When a nitrogen–titanium defect pair (N_O–Ti_In) in cubic In2O3 (charge +3, spin 1/2, on the In site with 6 O at a mean 2.19 Å, about C1 symmetry, nucleus: In with 5 O at 2.12 to 2.17 Å and 1 N at 2.52 Å, 2.52 Å from the atom with the most spin) is calculated with HSE (remark: the isotropic part lacks core polarization), the principal ¹¹⁵In hyperfine value (smallest in size) is -7.13 MHz, the principal ¹¹⁵In hyperfine value (middle in size) is -29.2 MHz and the principal ¹¹⁵In hyperfine value (largest in size) is -30.4 MHz. We ran HSE on a magnesium–vacancy defect pair (Mg_In–V_P) in InP (charge +1, spin 1/2, about C3v symmetry, nucleus: In with 4 P at 2.55 to 2.59 Å, 4.02 Å from the atom with the most spin, mean of 6 alike) (remark: this charge is never the stable one; the isotropic part lacks core polarization) and found that its principal ¹¹⁵In hyperfine value (smallest in size) is 39.5 MHz, its principal ¹¹⁵In hyperfine value (middle in size) is 40.2 MHz and its principal ¹¹⁵In hyperfine value (largest in size) is 47.3 MHz. When Zn on Ga's site next to a vacancy of O in InGaZnO4 (space group P2/m) (Ga and Zn ordered in rows, charge 0, spin 1/2, on the O site with 2 Ga and 2 Zn at a mean 1.99 Å, about Cs symmetry, nucleus: In with 6 O at 2.16 to 2.21 Å, 4.86 Å from the atom with the most spin, mean of 2 alike) is calculated with HSE (remark: this charge is never the stable one; the isotropic part lacks core polarization), the principal ¹¹⁵In hyperfine value (smallest in size) is 53.9 MHz, the principal ¹¹⁵In hyperfine value (middle in size) is 54.2 MHz and the principal ¹¹⁵In hyperfine value (largest in size) is 56.6 MHz.